Computed values

r²SCAN+rVV10 run on OSG network (SiCOH) of composition Si₂₇C₁₈O₄₅H₅₄ with 1.5 silicon atoms per CH3 group, reaction Si-O + H2S → Si-SH + H-O of one molecule with one Si-O bond, reacted configuration for one typical 1.62 Å bond, starting first shell of attacked Si: 4 O, of departing O: 2 Si, starting angle at O 139° (remark: the glass is a bond-switching model) finished: distance between the attacked Si and the leaving O = 3.22 Å, internuclear distance r between the attacked silicon and the sulfur of the attacking molecule = 2.11 Å, separation of the migrating hydrogen from the molecule-derived sulfur = 3.43 Å, r(leaving O···transferred H) = 0.97 Å
r²SCAN+rVV10 run on amorphous SiO2, reaction Si-O + H2 → Si-H + H-O of one molecule with one Si-O bond, at one 1.64 Å bond picked for a low product, with the attacked Si bonded to 4 O, and the leaving O to 2 Si at an angle of 157° to the bond, in the product (remark: a learned potential made the glass) finished: distance between the attacked Si and the leaving O = 3.66 Å, internuclear distance r between the target silicon and the molecule's hydrogen atom that attacks it = 1.45 Å, r(attacking H···transferred H) = 2.88 Å, r(leaving O···transferred H) = 0.97 Å